Calculated properties

DFT-r2SCAN gives In3Al3P5Bi (space group Cm) (remark: without LO-TO splitting) a highest zone-center phonon of 428 cm-1.